DFT results

Compound	Symmetry	Theory	ΔE$_{f}$ [eV per atom]
Li$_{2}$Y$_{2}$Co$_{15}$	R-3m	DFT (r2SCAN)	-0.04